Computed values

With DFT (LDA), we obtain for AlCu (P4/mmm) (remark: doubtful: the cell and its end members may not have kept one structure) a ΔH_mix from the Fm3̄m end members Cu and Al of -167.0 meV/atom.